Substitutional Li in cubic W (Pm-3n, cubic) (the lowest of the inequivalent sites) was studied in PBEsol on r2SCAN geometries (remark: not checked against measurements), where its dissolution energy of Li, referenced to bulk Li equals 2.06 eV.
The gallium recoil atom in hexagonal GaN (P63mc, hexagonal) (wurtzite structure, bonded to 4 N, 192-atom cell at 0 K, kicked along [0.91 -0.22 -0.69 -1], 48° from pointing at a bonded neighbour, on a line that passes 0.9 Å from the N atom 4.5 Å ahead) was studied in r2SCAN molecular dynamics, where its highest kinetic energy reached by any atom except the primary knock-on atom after a recoil of 29.7 eV equals 4.8 eV.
The complex formed by S substituting for As and Be substituting for Ga in CuAu-I ordered As2GaIn (P-4m2, tetragonal) (In and Ga in alternate (001) planes (the real alloy is mostly random), charge 0) was studied in r2SCAN (remark: such values missed their lab check; one k-point can split like atoms by about 0.3 eV), where its As 3d core-electron binding energy shift ΔCEBE referenced to defect-free bulk (initial-state model, mean of 2 atoms at a distance of 2.9 Å from the defect centre) equals -0.24 eV, its As 3d initial-state CLS (binding-energy scale, perfect-crystal reference) of one atom at a distance of 3.0 Å from the defect centre equals -0.25 eV, its As 3d core-electron binding energy shift ΔCEBE referenced to defect-free bulk (initial-state model, mean of 2 atoms at a distance of 4.2 Å from the defect centre) equals 0.05 eV and its As 3d core-electron binding energy shift ΔCEBE referenced to defect-free bulk (initial-state model, mean of 2 atoms at a distance of 5.4 Å from the defect centre) equals 0.09 eV.
The band of the antisymmetric C-H stretch of CH2 bonded to C and N (one mode per cell) at the reacting site after the step O-H* + Hf(NEt2)4 → O-Hf(NEt2)3* + HNEt2 on OH-terminated α-cristobalite SiO2(101) with 4.9 single Si-OH groups per nm² (1.6 nm² cell) was studied in PBEsol (remark: such values missed their lab check in r2SCAN+rVV10; the product may have lower forms), where its band position (harmonic approximation) equals 2974 cm-1.
Within r2SCAN on HSE06 geometries, Al on Ge's site next to S on Ge's site in diamond-cubic Ge (Fd-3m) (at the measured lattice, charge 0, spin 1/2, about C3v symmetry, nucleus: Ge with 4 Ge at 2.45 Å, 7.92 Å from the atom with the most spin, mean of 6 alike) (remark: the cell is far too small for this state; sensitive to the k-mesh; the isotropic part lacks core polarization) is found to have an isotropic hyperfine coupling A_iso of the ⁷³Ge nucleus of -12.0 MHz and a ⁷³Ge axial hyperfine parameter b (defined by A∥ = a + 2b) of -0.27 MHz.
Within PBE0-D3(BJ)/SMD//B3LYP-D4, HF attack, with H3O⁺, on the Si-Si bond of SiH2-Si in water, at an edge site of a ten-atom Si cluster capped with H that models a Si(100) surface (3 further explicit waters, etchant at 1 mol/L, its parts already together, an alternative to the lowest path found, associative path) (remark: this method missed its lab check) is found to have an effective activation Gibbs energy at 25 °C (maximum rise above the lowest preceding minimum, reactants included) of 138.4 kJ/mol.
Within r2SCAN with HSE06 band edges, an interstitial W atom in cubic AlGa3P4 (P-43m, cubic) (an ordered alloy, in the growth that favours it most, with chemical potentials relative to the elements of 0 eV for W) (remark: a lower state may be missing; not checked against measurements) is found to have an E_form at the VBM (q = +2) of 3.07 eV, an E_form at the VBM (q = +1) of 3.62 eV, an E_form at the VBM (q = 0) of 4.72 eV, an E_form at the VBM (q = -2) of 10.19 eV and a defect formation energy with E_F halfway between the VBM and CBM of 4.72 eV.
The band of the antisymmetric N-C stretch of CH3 bonded to N (2 modes per cell) at the reacting site after the step Si-H* + HfCp(NMe2)3 → Si-Hf(C5H5)(NMe2)2* + HNMe2 on dimerized Si(100) slab (2×1 reconstruction, one terminal H per dimer atom) (1.2 nm² cell) was studied in PBEsol (remark: the product may have lower forms), where its average length of the stretching bonds equals 1.443 angstrom.
Within rev-vdW-DF2, a layer of atomic N on the Si-terminated MnP-type RhSi(011) surface (axes b < a < c, 5.1 N atoms/nm²) (remark: this method missed its lab check on pure metals; metastable, as a structure with another adatom moved lies lower) is found to have an average N adsorption energy referenced to gaseous NH3 less 3/2 H2, negative if exothermic of 1.50 eV.
Within r2SCAN, an Al vacancy at the perfect screw dislocation in the basal plane of hexagonal AlN (P63mc, hexagonal) (Burgers vector 1/3⟨11-20⟩, line along ⟨11-20⟩, core structure: shuffle set, in the middle of a six-membered ring, one defect per 12.4 Å of line) (remark: not checked against measurements) is found to have an ε(-1/-2) − E_VBM in the bulk of 1.91 eV and an ε(-2/-3) − E_VBM in the bulk of 2.32 eV.
Within HSE06 on r2SCAN geometries, an O atom (bonded to 3 In; to 4 In without the defect; 3.37 Å from the defect) at an O vacancy (charge +2; the missing O was bonded to 4 In; nearest metals In at 2.5 Å, In at 2.5 Å, In at 2.5 Å, In at 2.7 Å and In at 3.5 Å) in amorphous In2O3 (remark: such values missed their lab check; a learned potential made the glass) is found to have an electric quadrupole coupling constant C_Q of the O-17 nucleus of 5.42 MHz.
a freestanding Hf0.5Zr0.5O2 membrane with (101) faces and 6 cation layers, derived from the tetragonal P42/nmc polymorph (indexed on a 3.6 × 3.6 × 5.2 Å cell, Hf and Zr in alternate planes, bare, doped with 1 La for Hf and 1 F for O per 45 Å² cell, dopants in the middle layers) was studied in r2SCAN+rVV10 (remark: not checked against measurements; the doped film is only metastable), where its shortest d(La–F) equals 3.70 angstrom and its bond-vector change averaged over bonds far from the dopants equals 0.11 angstrom.
Within PBEsol ΔSCF on r2SCAN+rVV10 geometries, a surface O atom (bonded to 3 Al; accepting an H bond from O; 2.9 Å below the adsorbate-free surface's top heavy atom) beside the adsorbed product of the step O-H* + TiCl4 → O-TiCl3* + HCl on amorphous Al2O3 with 7.2 OH groups/nm² (coverage 0.90 per nm²) (remark: its lab check passed, but had no case like this; one small patch, and a learned potential made the glass; the surface is metastable, as it has a lower form; the product may have lower forms) is found to have an O 1s core ionization energy (relative to the vacuum level of the surface with no adsorbate, calibrated using one experimental peak) of 536.05 eV and an O 1s core-level shift with respect to the substrate line of 0.00 eV.
Within r2SCAN, a Zn atom (bonded to 4 O; 3.57 Å from the defect) at interstitial H (charge -1; as a hydroxyl; nearest metals Zn at 2.4 Å, Zn at 2.5 Å, Zn at 2.5 Å, Zn at 2.6 Å and In at 3.0 Å) in a-InZnO (In:Zn = 2:1) (remark: not checked against measurements; a learned potential made the glass; it may ionize in a larger cell; metals trap two of the electrons, and in HSE06 such forms are almost never as stable as charge +1; without the cell's charged background, about 0.2 eV higher per unit of positive charge; with the core hole its sign may differ) is found to have an initial-state zinc 1s core-electron binding energy minus its mean value in the film without defects of -0.07 eV and an initial-state contribution to the Zn 1s binding energy shift, referenced to the same atom with no defect present of -0.07 eV.
Within LAK on r2SCAN geometries, an O atom (bonded to 1 In, 1 Ga and 2 Zn; 2.81 Å from the defect) at an O vacancy holding one H (charge -1; as H on metal; the missing O was bonded to 2 In, 1 Ga and 1 Zn; nearest metals Ga at 1.8 Å, In at 2.1 Å, In at 2.2 Å, Zn at 2.2 Å and In at 3.5 Å) in amorphous 5:1:3 indium-gallium-zinc oxide (remark: such values missed their lab check; a learned potential made the glass; it may ionize in a larger cell; metals trap two of the electrons, and in HSE06 such forms are almost never as stable as charge +1) is found to have an electric quadrupole coupling constant C_Q of the O-17 nucleus of -3.33 MHz.
The ligand transfer Cl* + H(Me2amd) → Me2amd* + HCl (Me2amd = N,N'-dimethylacetamidinate), which hands Me2amd to a top Hf atom (originally bonded to 4 O and 3 Cl) on chlorinated monoclinic HfO2(-111), with 9.2 Cl per nm² (1.31 nm² cell) was studied in r2SCAN+rVV10 (remark: a far lower form of the product probably exists; a surface atom is also pulled from its site; includes the strain of a crowded layer; the product has a lower form), where its d(N–Hf) of the new bond in the product equals 2.16 angstrom.
Within r2SCAN, an O atom (bonded to 1 In and 2 Ga; 3.37 Å from the defect) at interstitial H (charge +1; as a hydroxyl; nearest metals Ga at 2.4 Å, Ga at 2.6 Å, In at 2.8 Å, In at 3.1 Å and Zn at 3.3 Å) in low-density amorphous structure of InGaZnO4 at 5.24 grams per cubic centimetre (remark: such values missed their lab check; a learned potential made the glass; includes a lasting rearrangement of the glass) is found to have an electric quadrupole coupling constant C_Q of the O-17 nucleus of 5.69 MHz and an asymmetry η_Q of the quadrupole coupling tensor of 0.29.
the gas-phase dissociation Ta(NtBu)F → Ta(NtBu) + F was studied in CCSD(T)//ωB97X-D3(BJ) (remark: not checked against measurements), where its bond dissociation energy at 0 K equals 6.09 eV.
Ir substituting for Al in cubic AlOs (Pm-3m, cubic) (rich limits set by the pure elements or spontaneous vacancies, ignoring other compounds) was studied in r2SCAN (remark: not checked against measurements), where its Ir impurity formation energy in the Os-rich limit, referenced to bulk Ir equals 1.20 eV and its Ir impurity formation energy in the Al-rich limit, referenced to bulk Ir equals 2.09 eV.
Within PBEsol with a finer k-mesh on r2SCAN+rVV10 geometries, a shorted capacitor of polar (Pca21) Hf0.5Zr0.5O2 (001) between Ti-ended TiN(111) electrodes (8 cation planes thick, ordered alloy, rock-salt TiN strained to fit the film, abrupt single-domain model, polarization counted from cubic fluorite, with Ta in place of all the outermost cations and 1/2 O added for each outermost cation at its top interface, at the bottom electrode) (remark: the same calculation in r2SCAN+rVV10 missed its lab check; includes any change in the interface's bonding) is found to have a change in electron Schottky barrier height on polarization reversal (P away from minus toward the electrode) of 0.47 eV.
An O atom (bonded to 2 In, 1 Ga and 1 Zn; to 3 In without the defect; 2.45 Å from the defect) at interstitial H (charge -1; as H on metal; nearest metals In at 1.8 Å, In at 1.9 Å, Zn at 2.7 Å, Zn at 3.0 Å and In at 3.2 Å) in amorphous 2:1:1 indium-gallium-zinc oxide was studied in HSE06 on r2SCAN geometries (remark: such values missed their lab check; a learned potential made the glass; usually not the lowest form at this charge), where its electric quadrupole coupling constant C_Q of the O-17 nucleus equals 3.35 MHz.
Within PBEsol on r2SCAN geometries, In_i in amorphous Ti35Al15N50 (relaxed from the largest voids, mean over sites) (remark: the same calculation in r2SCAN missed its lab check; a learned potential made the glass; other atoms move most in some hops; single hops understate the barrier to diffusion) is found to have an E_m of the easiest single hop of 1.31 eV and a solution energy at the saddle point of the lowest-barrier hop, relative to bulk In of 3.31 eV.
tetragonal (P42/nmc) HfO2 co-doped with 3.12 at.% Sr and 6.25 at.% Ta (cation basis) (stress-free, one quasi-random Hf29Ta2SrO64 cell) was studied in r2SCAN+rVV10 (remark: the tetragonal cell is distorted, and is tetragonal only on average), where its density equals 10.373 g/cm^3 and its effective polar phonon frequency equals 259 cm-1.
A surface Al atom (bonded to 9 Al, and to O of the adsorbate; level with the adsorbate-free surface's top heavy atom; one of 2 alike) beside reacted H2O2 (split into H2O (on Al) and O (on Al)) on bare Al(111) surface (coverage 0.91 per nm²) was studied in r2SCAN+rVV10 (remark: other products may be lower), where its min. Al-Al bond distance equals 2.76 angstrom, its longest Al-Al bond distance equals 3.00 angstrom and its Al–O bond length to the adsorbate equals 1.83 angstrom.
Within HISS, Si on Ga's site near the interface of Si3N4 on the polar faces of GaN (0.8 Å into the GaN from interface 1, the Ga face, (0001), of GaN against Si3N4) (remark: one site in one model; one charge is only metastable; the same calculation in HSE06 missed its lab check) is found to have a trap energy E_T − E_V for the +1/0 transition, with respect to the GaN valence band of 4.12 eV and a trap energy E_T − E_V for the 0/-1 transition, with respect to the GaN valence band of 4.35 eV.
Within DD-PBE0 on HSE06 geometries, the complex formed by C substituting for B and C substituting for B in cubic BN (F-43m, cubic) (charge +1, spin 1/2, about Cs symmetry, nucleus: B with 4 N at 1.55 to 1.57 Å, 2.34 Å from the atom with the most spin) is found to have an a_iso(¹¹B) of 22.3 MHz, a dipolar hyperfine coupling T of ¹¹B (A∥ = a_iso + 2T) of 1.80 MHz, a boron-11 quadrupole coupling constant (QCC) of 0.34 MHz and a net unpaired spin inside the atomic Voronoi polyhedron of 0.022 electrons.
dissociation of adsorbed Ir(cyclo[CCHCHCHCH])(CH2CHCHCH2) into Ir(CH2CHCHCH2)* and cyclo[CCHCHCHCH]* on Ir(100) was studied in harmonic transition-state theory on r2SCAN+rVV10//rev-vdW-DF2 (remark: the same calculation in rev-vdW-DF2 missed its lab check on barriers), where its 300 °C reverse rate constant per site at unit coverages, log10(k/s⁻¹) equals 9.7.
Within r2SCAN, ZnSe (space group F-43m) doped with 6.9×10²⁰ cm⁻³ P occupying 3.12% of the Se sublattice (periodic array of neutral dopants, at the undoped r2SCAN lattice, no spin-orbit coupling) (remark: not checked against measurements) is found to have a Fermi velocity relative to that of the undoped band, corrected for supercell zone folding of 0.98, a retained spectral weight (unfolded band, Fermi surface) of 78 %, a P character of the band at the Fermi surface of 11 % and a projected weight of the undoped band on the atom to be replaced, at the Fermi surface of 2.4 %.
Within PBEsol on HSE06 geometries, Zn substituting for Si in zinc-blende CSi (3C polytype, charge -1, spin 1/2, about C3v symmetry, nucleus: Si with 4 C at 1.88 to 1.89 Å, 3.43 Å from the atom with the most spin, mean of 3 alike) (remark: the isotropic part lacks core polarization) is found to have a ²⁹Si isotropic hyperfine coupling constant of 3.14 MHz and a ²⁹Si anisotropic hyperfine parameter b (with A∥ = a + 2b) of -0.21 MHz.
the breaking of the silicon-silicon bond in SiH(SiH3)2-SiH3 (a molecular model of silicon) by the F⁻ ion in water (2 further explicit waters, etchant at 1 mol/L, associative path) was studied in LC-ωPBE-D3(BJ)/SMD//B3LYP-D4 (remark: this method missed its lab check), where its effective activation Gibbs energy at 25 °C (maximum rise above the lowest preceding minimum, reactants included) equals 118.7 kJ/mol and its common logarithm of the transition-state theory (TST) rate per bond per second in 1 molar etchant at 25 °C equals -8.0.
Within r2SCAN on HSE06 geometries, Fe substituting for Y in cubic O3Y2 (charge -1, spin 2, on the Y site with 6 O at a mean 2.28 Å, about Ci symmetry) is found to have a summed spin population Σρ(Fe) of 3.72 electrons, a summed spin population Σρ(O) of 0.27 electrons and a summed spin population Σρ(Y) of 0.01 electrons.
Within PBEsol, a-Ni36Al54O10 (melt-quenched) (remark: its elements have begun to separate, so it may depend on the cell's size; a learned potential made the glass) is found to have a density of states at the Fermi energy N(E_F) of 0.33 states/(eV atom).